First-principles data

CuSr5 (Cm) was studied in DFT-r2SCAN, where its ΔE_f equals 0.04 eV/atom.
LaYS2 (R-3m) was studied in DFT-r2SCAN, where its ΔE_f equals -2.35 eV/atom.
Sc3MgIr2 (P4/mmm) was studied in DFT-r2SCAN, where its ΔE_f equals -0.79 eV/atom.
UEuBa2O6 (P2_1/c) was studied in DFT-r2SCAN, where its ΔE_f equals -3.39 eV/atom.
Within DFT-r2SCAN, Zn17Gd2 (R-3m) is found to have a ΔE_f of -0.28 eV/atom.
AlRu4Sc5 (P4/mmm) was studied in DFT-r2SCAN, where its ΔE_f equals -0.59 eV/atom.
Within DFT-r2SCAN, Au5RuLa8 (I-4) is found to have a ΔE_f of -0.68 eV/atom.
Within r2SCAN+rVV10, Sr6Si2NF (Fm-3m) is found to have a ΔE_f of -1.14 eV/atom.